DFT results

Ru2AlB2 in I4/mmm by r²SCAN → volume-specific absorption cross-section σ_abs/V of a small sphere in H₂O (400–700 nm) 8.9 μm²/μm³, volume-specific absorption cross-section σ_abs/V of a small sphere in H₂O (700–1350 nm) 12 μm²/μm³
Bi2AlS4Br in C2/m by r2SCAN with spin–orbit coupling → valence-band spin splitting 0.00 meV, valence-band spin-splitting strength α_v 0.00 eV Å, magnitude of the conduction-band spin splitting 0.00 meV, k-linear conduction-band spin-splitting coefficient 0.00 eV Å
CrRbP2Se5S2 in #5 by r2SCAN+rVV10 → average volume per atom 26.4 Å^3/atom
HoCs3F6 in #12 by HSE06 (remark: 4f levels left out) → theoretical lowest direct bandgap 8.24 eV
Ga12CrY4 in #229 by r²SCAN → Y 4d PDOS at E_F (states/eV/Y atom) 0.43, Cr 3d PDOS at E_F (states/eV/Cr atom) 0.63, Ga 4s PDOS at E_F (states/eV/Ga atom) 0.042, Ga 4p PDOS at E_F (states/eV/Ga atom) 0.22
V2Tl3Br9 in #194 by r2SCAN+U+rVV10 → theoretical lowest direct bandgap 1.18 eV, theoretical band gap including spin-orbit coupling 0.96 eV
ThBa2F8 in #139 by r2SCAN shifted to the HSE06 gap → static index of refraction (electronic only) 1.46, ion-clamped dielectric constant 2.14, refractive index at 589 nm 1.47, long-wavelength Δn 0.000, refractive-index anisotropy at 589 nm 0.000, V_d 87
Zn2Sr2GeSi in #187 by r²SCAN → mean net atomic charge of Sr from Bader analysis 1.40 e, mean net atomic charge of Zn from Bader analysis -0.17 e, mean net atomic charge of Ge from Bader analysis -1.25 e, mean net atomic charge of Si from Bader analysis -1.21 e
Pd7SbTe2 in #139 by r²SCAN → B_0 125 GPa
RhScSb2 in #164 by r²SCAN → ρ × λ (worst axis) 26.6 ×10⁻¹⁶ Ω m²
La2SiTe in #166 by r2SCAN+rVV10 → rigidity modulus 32.9 GPa, Young's modulus of elasticity 82.8 GPa, Poisson's ratio σ 0.26, density ρ 5.55 g/cm3, bulk modulus 56.7 GPa, universal elastic anisotropy index 1.3
InMgYSr in #216 by r²SCAN → interband imaginary permittivity ε″ at 0.5 eV 27, interband imaginary permittivity ε″ at 0.75 eV 68, interband imaginary permittivity ε″ at 1 eV 20, interband imaginary permittivity ε″ at 1.25 eV 19, interband imaginary permittivity ε″ at 1.5 eV 21, interband imaginary permittivity ε″ at 2 eV 18